At the MACE-MPA-0 (machine-learned potential) level, Cd6HfO8 in Fm-3m, No. 225 shows a ΔHf of -1.62 eV per atom.

According to MACE-MPA-0 (machine-learned potential), Ca2Pt3Sb in R-3m, No. 166 has a stiffness matrix element C44 of 30.52 GPa, an isotropic Poisson ratio (VRH) of 0.315, a longitudinal sound velocity vl (polycrystalline) of 3.814 km s⁻¹, a transverse wave speed cT in a polycrystalline solid of 1.981 km s⁻¹ and an elastic-constant Debye temperature TD of 241.7 K.

At the HISS level, YScSe2 in R-3m, No. 166 shows a computed band gap of 0.00 eV.

According to PET-OMAD-S (machine-learned potential), Cs3As in Fm-3m, No. 225 (remark: without LO-TO splitting) has a highest-frequency Γ mode without LO–TO splitting of 81 1/cm.